Simulation summary

hafnium zinc oxide (Hf₆Zn₆O) in Fd3̄m, cubic; DFT (r2SCAN); average Hf Bader charge: 0.94 e; average Zn Bader charge: -0.69 e; average O Bader charge: -1.49 e
Cd₃PI₂Cl in Pm, monoclinic; r2SCAN+rVV10; electron density-of-states effective mass: 0.24 m0; conduction-band effective DOS at 300 K: 2.9e+18 cm^-3; energy separation to the next conduction band: 0.89 eV; effective mass of a hole (m*_h): 0.52 m0; valence-band density-of-states effective mass: 1.2 m0; valence band effective density of states N_v at 300 K: 3.2e+19 cm^-3
6R-CaSi₂; DFT (r2SCAN); unscreened free-carrier plasma energy ħω_p: 2.62 eV; smallest principal value of unscreened ħω_p: 2.21 eV; first (lowest) plasmon energy: 0.69 eV; interband threshold energy E_ib: 0.96 eV; above-plasmon transparency window width: 0.27 eV; solar-weighted absorptance of an optically thick sample: 61 %
LaNiSn intermetallic in C2/m, monoclinic; DFT (r2SCAN); intensity reflection coefficient at 450 nm: 43 %; intensity reflection coefficient at 550 nm: 47 %; intensity reflection coefficient at 633 nm: 46 %; intensity reflection coefficient at 650 nm: 46 %